Simulation summary

1. the third transition state in the aqueous cleavage of the Si-N bond of Si(CH2SiH3)(OH)2-NHSiH3 (a cluster model of SiCN) by water (helped by H3PO4), 3 further explicit waters, etchant at 1 mol/L, associative path; at this point: Si-N breaks: ωB97M-V/SMD//B3LYP-D4 WBI(Si–N_leaving) 0.20, intrinsic atomic orbital partial charge on the central silicon atom 1.77 e, IAO-derived partial atomic charge on the N being displaced -0.97 e
2. surface reaction CH3CH2OH_ads → CH3CHOH_ads + H_ads on Mo(110) with 10.7 × 10¹⁴ cm⁻² of preadsorbed F, 1.12 nm² surface supercell: harmonic transition-state theory on RPBE//rev-vdW-DF2 (remark: the layer rearranges into a higher form than its reference, and a lower one may exist; the layer has a lower arrangement that the search missed; the barrier may be too high, as the path starts above the reactants' lowest state) log10 kb (s⁻¹ per site, unit coverages) at 300 °C 4.0
3. methylated a-SiO2 slab modeling SiOCH, bearing 2.8 Si-CH3 groups and 1.4 OH groups per nm², tricarbonyl(trimethylenemethane)ruthenium adsorbed on a full inhibitor layer of 1,3-dimethylimidazol-2-ylidene (bound by IMe + H* → C5H9N2*; 0.7 per nm²), 1.45 nm² surface unit cell, gas-phase pressure of 10 Pa: transition-state theory on rev-vdW-DF2//r²SCAN+rVV10 (remark: not checked against measurements; one patch of a glass that a learned potential made; the slab may have a lower form; with estimated vibrations) log10 of the equilibrium fractional coverage of the molecular (non-dissociated) precursor state at 250 °C, ignoring its reactions -9.9
4. clean AlN(10-10) surface, ordered monolayer of the thiol C12H26S (R-SH → RS* + H*, R = dodecyl, H* on a surface anion), molecules packed at 3.24 per nm², 1 to a cell: rev-vdW-DF2 (remark: this kind of calculation missed its lab check; such changes were mostly too negative) coating-induced work function change Δφ from the vacuum level shift under flat-band conditions -0.89 eV